Calculated properties

Q: What does DFT-PBEsol give for neutral Va_N in Sr2PtNSb [P4/mmm] (simulation box of 30 atoms)?
A: The density of states within about 0.4 eV of the Fermi level is 0.404 states/eV per atom.

Task: estimate the DFT-PBEsol result for Ir5Co9 [P3m1].
Answer: density of states within about 0.4 eV of the Fermi level 1.223 states/eV per atom, spin polarisation near the Fermi level -6.05 % and largest spin moment on one atom 1.711 μB